Formula, Space group, Case, Functional, Remark, Result
WSi2 (tungsten disilicide), I4/mmm, interstitial Na atom, RPBE on r2SCAN geometries, not checked against measurements; may not be converged with the cell's size; it pushes an atom of Si off its site, solution energy of Na relative to bulk Na 8.06 eV
an isolated pair of neutral Pt and Hg atoms, -, "lowest electronic state found, head-on collision, by centre-of-mass energy", scalar-relativistic ωB97M-V, not checked against measurements, turning-point distance for a collision energy of 300 eV 1.042 angstrom; turning-point distance for a collision energy of 1000 eV 0.792 angstrom; turning-point distance for a collision energy of 3000 eV 0.596 angstrom
hexagonal wurtzite AlN, -, at zero stress, r2SCAN, the same calculation in r2SCAN+rVV10 missed its lab check, in-plane optical dielectric constant (perpendicular to c) 4.17; high-frequency relative permittivity ε∞ along c 4.37
Sn(NMe2)4 adsorbed on a free monolayer of MoS2, -, "non-dissociative adsorption, θ = 0.72 nm⁻²", HSE06-D3//r2SCAN+rVV10, not checked against measurements, "electronic adsorption energy ΔE_ads, exothermic negative -1.06 eV"
N dangling bond (backed by three Si) near the interface of Si3N4 on Si(111), -, "5.2 Å into the amorphous Si3N4 from interface 1, total charge 0, reaction: N• + H2 → N-H + H", HSE06, one path at one site in one model; not checked against measurements, reverse barrier 0.32 eV
gas-phase ion-pair formation e⁻ + AlMe(OAc) → AlMe⁺ + OAc⁻ + e⁻, -, -, PBE0-D3(BJ)//ωB97X-D3(BJ), not checked against measurements, thermodynamic threshold energy at 0 K 8.77 eV
a-In–Ga–Zn–O with cation ratio In:Ga:Zn = 2:3:1, -, "O atom (bonded to 2 In and 1 Ga at 1.77 to 2.09 Å), sample 2, generated by quenching, no defect introduced", r2SCAN, such values missed their lab check; a learned potential made the glass, ¹⁷O NMR quadrupolar coupling parameter C_Q 4.17 MHz; quadrupolar asymmetry parameter ηQ 0.49
InGaZnO4 with an amorphous structure, -, "Ga atom (bonded to 4 O; 2.84 Å from the defect) at interstitial H (charge -1; as H on metal; nearest metals Zn at 1.7 Å, Zn at 1.7 Å, Ga at 2.8 Å, Zn at 3.4 Å and Ga at 3.5 Å)", r2SCAN, such values missed their lab check; a learned potential made the glass; usually not the lowest form at this charge; includes a lasting rearrangement of the glass, ⁷¹Ga quadrupolar coupling constant C_Q 23.6 MHz; quadrupolar asymmetry parameter ηQ 0.57
electron-impact fragmentation of FeH2(CO)2 gas into the cation FeH(CO)2⁺ and the atomic anion H⁻, -, -, B2GP-PLYP-D3(BJ)//ωB97X-D3(BJ), not checked against measurements; a ground state's spin is unsure; spin-contaminated; a structure keeps a stray imaginary mode, thermodynamic threshold energy at 0 K 9.39 eV
Si–O bond cleavage by aqueous F⁻ in the low-k organosilicate cluster model Si(CH3)2(OH)-OSi(OH)3, -, "direct mechanism with no adduct intermediate, 3 additional explicit waters, etchant concentration 1 mol/L", LC-ωPBE-D3(BJ)/SMD//B3LYP-D4, this method missed its lab check, "ΔG(separated reactants → reactant complex) at 25 °C 9.2 kJ mol⁻¹; free energy of activation (ΔG‡) measured from the separate reactants for replacing the Si-O bond with Si-F at 25 °C 114.4 kJ mol⁻¹; relative free energy of the product complex (PC) at 25 °C, with the sum of the isolated reactants set to zero 40.1 kJ mol⁻¹"
amorphous SiO2 with 4.1×10¹⁴ OH/cm², -, "reaction O-H* + Ru(tmm)(CO)3 → O-Ru(CO)3(tmm·H)* (Ru(tmm)(CO)3 = tricarbonyl(trimethylenemethane)ruthenium) at a full inhibitor layer of butanoic acid (bound by nPrCOOH + OH* → C4H7O2* + H2O; 3.4 per nm²), less one molecule per cell,, 1.45 nm² periodic slab, gas held at 10 Pa", transition-state theory on ωB97M-V//r2SCAN+rVV10, not checked against measurements; an unconfirmed saddle; one patch of a glass that a learned potential made; the slab has a lower form; with estimated vibrations, "Arrhenius activation energy for reaction from the adsorbed state (250 °C) 0.95 eV; log10 of the rate constant from the adsorbed state in s⁻¹ at 250 °C 3.0; log10(k_−1/s⁻¹) for the reverse step at 250 °C 1.4; log10 of the forward rate per site in s⁻¹ at 250 °C, ignoring the reverse reaction -5.2"
the reactant complex of the gas-phase ligand exchange MoO2Cl2 + AlI3 → MoO2ClI + AlClI2, -, singlet, PBE0-D3(BJ)//ωB97X-D3(BJ), not checked against measurements, H − H(separated reactants) at 298 K -79.5 kJ mol⁻¹
amorphous In-Ga-Zn oxide (In:Ga:Zn = 4:1:1), -, "In atom (neighbours O at 2.06, 2.08, 2.12, 2.27 and 2.50 Å; nearest metal In at 3.19 Å; 2.26 Å from the defect) at an O vacancy (charge +1; the missing O was bonded to 3 In and 1 Zn; nearest metals In at 2.0 Å, In at 2.3 Å, Zn at 2.4 Å, In at 2.4 Å and Zn at 3.2 Å)", HSE06 on r2SCAN geometries, a learned potential made the glass; it may ionize in a larger cell; this form is never the stable one in HSE06, local s spin magnetization inside the PAW sphere 0.014 electrons; p component of the local spin magnetization in the PAW sphere 0.006 electrons; nd↑ − nd↓ in the atom's PAW sphere 0.005 electrons
gas-phase reaction Zn(iPr-amd)2 + H2O → Zn(OH)(iPr-amd) + HiPr-amd, -, "iPr-amd: N,N'-diisopropylacetamidinato", PBE0-D3(BJ), not checked against measurements, "reaction enthalpy change, ΔH_rxn (298 K) 50.7 kJ mol⁻¹; molar reaction entropy Δ_rS_m at 298 K and 1 bar 59 J/(mol K)"
the gas-phase reaction BH2(OiPr) → BH3 + Me2CO, -, -, ωB97M(2)//PBE0-D3(BJ), not checked against measurements, "reaction enthalpy change, ΔH_rxn (298 K) 205.1 kJ mol⁻¹"
clean m-HfO2(-111), -, "surface Hf atom (bonded to 6 O, and to F of the adsorbate; 1.0 Å below the adsorbate-free surface's top heavy atom; one of 2 alike) beside the adsorbed product of the step MoF6 → MoF5* + F*, adsorption density 0.76 nm⁻²", HSE06 ΔSCF on r2SCAN+rVV10 geometries, "its lab check passed, but had no case like this; the product may have lower forms; less sure for a transition metal in a compound", binding energy offset of the hafnium 4f7/2 photoemission peak from the substrate's own peak 0.49 eV
reaction Sc(CH3CH(CH2)CH3)Cp2* → ScCp2* + CH3CH(CH2)CH3* on Al/Sc-terminated Al3Sc(111), -, -, harmonic transition-state theory on rev-vdW-DF2, this method missed its lab check on barriers; a pose with a barely broken bond is lower, log10 of the rate constant of the forward reaction in s⁻¹ at 200 °C 11.4; log10 of the rate constant of the forward reaction in s⁻¹ at 300 °C 11.8; log10 of the rate constant of the forward reaction in s⁻¹ at 400 °C 12.1
adsorbed HI + adsorbed Br → adsorbed HBr + adsorbed I over Mo(110), -, -, RPBE//rev-vdW-DF2, not checked against measurements, ΔE_rxn (species adsorbed separately) 0.11 eV
(0001) face of bare ruthenium, -, "ordered monolayer of the carboxylic acid C13H23F3O2 (R-COOH → RCOO* + ½ H2, R = 12,12,12-trifluorododecyl)", r2SCAN+rVV10 on rev-vdW-DF2 geometries, this kind of calculation missed its lab check, "packing density with the lowest energy per molecule among 3.17, 3.97 and 4.54 4.54 molecules/nm²"
gas-phase dissociative ionization e⁻ + SbEt3 → SbEt2 + C2H5⁺ + 2 e⁻, -, -, PBE0-D3(BJ)//ωB97X-D3(BJ), not checked against measurements, thermodynamic threshold energy at 0 K 10.46 eV
amorphous In-Zn-O with In:Zn = 1:1, -, "13 non-hydroxyl O atoms (those within 4 Å of the defect) at interstitial H (charge +1; as a hydroxyl; nearest metals In at 2.3 Å, Zn at 2.5 Å, In at 2.6 Å, In at 2.6 Å and In at 2.9 Å)", r2SCAN, "not checked against measurements; a learned potential made the glass; without the cell's charged background, about 0.2 eV higher per unit of positive charge", initial-state ⟨EB(defect) − EB(no defect)⟩ for the O 1s level of the same atoms 0.08 eV
gas-phase reaction Se(NMe2) → Se + NMe2, -, -, a collision-limit estimate on CCSD(T)//PBE0-D3(BJ), not checked against measurements, log₁₀ of the upper-bound high-pressure-limit rate coefficient in s⁻¹ at 200 °C -9.7; log₁₀ of the upper-bound high-pressure-limit rate coefficient in s⁻¹ at 300 °C -5.1; log₁₀ of the upper-bound high-pressure-limit rate coefficient in s⁻¹ at 400 °C -1.9
"Al2O3-covered, indium-terminated InP(001)", -, mean line of the regular In atoms inside the InP in a stack, PBEsol on HSE06 geometries, one small model of the interface, site-to-site standard deviation of the initial-state In 3d binding energy shift 0.05 eV
the intermediate in the aqueous cleavage of the Si-H bond of SiH3-H by HF, -, "3 further explicit waters, etchant at 1 mol/L, associative path; at this point: adduct", B3LYP-D4/C-PCM, -, Si-H bond distance (bond to the leaving group) 1.569 angstrom; Si–F bond distance (new bond) 1.930 angstrom; angle of the new bond relative to the bond to the leaving group 176 °
the gas-phase ion-pair formation e⁻ + OsBr → Os⁺ + Br⁻ + e⁻, -, -, PBE0-D3(BJ)//ωB97X-D3(BJ), "not checked against measurements; includes a large, rough spin-orbit shift", thermodynamic threshold energy at 0 K 8.11 eV
a-In–Ga–Zn–O with cation ratio In:Ga:Zn = 3:1:2, -, "Zn atom (bonded to 5 O; 3.12 Å from the defect) at interstitial H (charge -1; as H on metal; nearest metals Zn at 1.6 Å, In at 2.1 Å, Zn at 2.6 Å, Zn at 2.7 Å and Zn at 3.1 Å)", LAK on r2SCAN geometries, such values missed their lab check; a learned potential made the glass; usually not the lowest form at this charge, electric quadrupole interaction constant C_Q(⁶⁷Zn) -20.6 MHz
gas-phase reaction AlH2(hfac) → AlH2 + hfac, -, hfac: hexafluoroacetylacetonate, a collision-limit estimate on ωB97M-V//PBE0-D3(BJ) with Lindemann falloff, not checked against measurements, "upper bound on the rate constant as log10(k/s⁻¹), 300 °C, 100 Pa N2 -32.6"
the reaction Al(N(CH3)2)(C2H5)* → Al(N(CH3)2)* + C2H5* on Al-terminated Al3Ti(110), -, -, harmonic transition-state theory on optB88-vdW//rev-vdW-DF2, the same calculation in rev-vdW-DF2 missed its lab check on barriers, log10 of the rate constant of the forward reaction in s⁻¹ at 200 °C 3.7; log10 of the rate constant of the forward reaction in s⁻¹ at 300 °C 5.5; log10 of the rate constant of the forward reaction in s⁻¹ at 400 °C 6.8
the gas-phase dissociative electron attachment e⁻ + Se(OH)2 → Se(OH) + OH⁻, -, -, PBE0-D3(BJ)//ωB97X-D3(BJ), not checked against measurements, thermodynamic threshold energy at 0 K 1.23 eV
reaction RhCp(CO)2* → RhCp(CO)* + CO* on Rh(111) precovered with 3.8 NH per nm², -, 1.57 nm² of surface per periodic cell, rev-vdW-DF2, -, "Rh-C bond length in the transition state (breaking bond) 2.70 angstrom; ν_imag of the transition state (magnitude, slab frozen) 70 cm^-1; net Bader charge of the adsorbate at the transition state -0.19 e; ΔZPE‡ (forward) -0.01 eV"
polar dissociation of an isolated CF3CH2CH3 molecule to CF3⁻ and C2H5⁺ by electron impact, -, "parent molecule: 1,1,1-trifluoropropane", CCSD(T)//ωB97X-D3(BJ), not checked against measurements, thermodynamic threshold energy at 0 K 10.67 eV
free-standing (110) slab of polar orthorhombic (Pca21) Hf0.5Zr0.5O2 with 8 cation layers, -, "polar direction c, Hf/Zr/Hf/Zr plane sequence, each surface loses 1 O and gains as many NH per 37 Å² cell", one-shot HSE06 on r2SCAN+rVV10 orbitals and geometries, not checked against measurements, "surface energy σ (mean of both faces, relative to the crystal and free NH3 and H2O at 0 K) 2.07 J/m²; energy above the monoclinic bulk (space group P21/c), with NH3 and H2O referenced to the free molecules at 0 K 661.1 meV per cation; energy of the parent bulk crystal relative to the bulk monoclinic (P21/c) phase 66.7 meV per cation; ΔE per O → NH substitution vs. the bare slab (NH3 in, H2O out, negative if favorable) 1.097 eV"